Simulation summary

We ran r2SCAN on TiPt2O6 (space group P42/mnm) and found that its atomic volume is 10.8 Å^3/atom. When GaAl3O6 (space group Cm) (temperature: 300, grain: 20) is calculated with Boltzmann equation in PBEsol, the isotropic average of κ_ph at T = 300 K from the Peierls-Boltzmann equation at the PBEsol level is 23.51 W m⁻¹ K⁻¹, the phonon thermal conductivity κ_ph in the direction where it is lowest, from the Boltzmann equation with the PBEsol functional at 300 K is 16.47 W m⁻¹ K⁻¹, the lattice thermal conductivity anisotropy κ_max/κ_min at 300 K (PBEsol, BTE) is 1.99, the mean relative phonon linewidth at 300 K (BTE, PBEsol) is 0.88 %, the relative contribution of phonon coherences to the lattice thermal conductivity at 300 K (BTE, PBEsol) is 1.48 % and the average lattice thermal conductivity for a grain size of 20 nm at 300 K (BTE, PBEsol) is 8.08 W m⁻¹ K⁻¹. We ran r2SCAN on Si2O7 (space group R-3m) and found that its magnetization M is 0.00 μ_B/atom. We ran r2SCAN on 2H-GaS and found that its magnetization M is 0.00 μ_B/atom.